Within HSE06, the (11-20) surface of HfTi2SiC4 (P3m1) (8.4 Å film) is found to have an E_vac − E_VBM of 4.18 eV. Within LDA, a neutral vacancy on the Sr sublattice (V_Sr) in Ag5Ga3Sr2 (P-4m2) (30-atom cell) is found to have a DOS near EF (about ±0.4 eV) of 0.355 states/eV per atom. Within HSE06, a (010)-oriented AgSe4Te surface (P2/c) (7.9 Å film) is found to have a DOS near EF (about ±0.2 eV) of 0.275 states/eV per atom. WRu3 (I4/mmm) was studied in HSE12, where its DOS near EF (about ±0.2 eV) equals 0.578 states/eV per atom. A neutral vacancy on the Zn sublattice (V_Zn) (site 3 of 4) in CdMg2O7Zn4 (R3m) (42-atom cell) was studied in r2SCAN+D3(BJ), where its total spin magnetic moment of the cell equals 2 μB and its highest spin magnetic moment among all atomic sites equals 0.354 μB. ordered Cs0.5Rb0.5Ag3TeS (Cm) was studied in HSE06, where its elastic Debye temperature θD equals 102.0 K. Within PBEsol, Al5In2P3Sb4 (R3m) is found to have a formation enthalpy of -0.17 eV atom⁻¹. Within HSE06, Ag2AuF6Ga (C2/m) is found to have a calculated energy band gap of 3.07 eV. A neutral vacancy on the Cu sublattice (V_Cu) (next to 8 Cu, 2 Pd and 2 Pt) in Cu6PdPt (P4/mmm) (32-atom cell, from the pure elements) was studied in PBEsol, where its defect formation energy equals 1.46 eV. Within HISS, Al substituting for Ga (Al_Ga) in Cu2GaTi3 (P4/mmm) (1 in 4) is found to have a DOS near EF (about ±0.4 eV) of 0.718 states/eV per atom. An ultrathin sheet of C2F3Sc4 (P-3m1) (2 layers) was studied in BEEF-vdW, where its work function Φ equals 4.38 eV. Gd substituting for Ba (Gd_Ba) in Ba3O9W2 (R-3c) (1 in 6) was studied in PBEsol, where its energy of substitution equals 1.22 eV. Within LDA, a (100)-oriented CuOSSc surface (P4/nmm) (3.6 Å film) is found to have an E_vac − E_VBM of 4.93 eV. Within LDA, Cu substituting for Zn (Cu_Zn) in MoNb2Zn (P4/mmm) (25% Cu) is found to have a DOS near EF (about ±0.4 eV) of 0.617 states/eV per atom. ordered PbSe0.25Te0.5S0.25 (Cmmm) was studied in SevenNet-0 (machine-learned potential), where its isotropic shear modulus μ (Hill approximation) equals 19.25 GPa, its VRH-averaged elastic modulus E equals 49.17 GPa, its ω_max(Γ) of the simulation cell equals 180.6 cm⁻¹, its Poisson's ratio (Voigt–Reuss–Hill average) equals 0.277, its longitudinal sound velocity vl (polycrystalline) equals 2.858 km s⁻¹ and its transverse wave speed cT in a polycrystalline solid equals 1.586 km s⁻¹. Bi2O6Se (Ccce) was studied in r2SCAN+D3(BJ)-ATM, where its me* equals 0.48 m_e.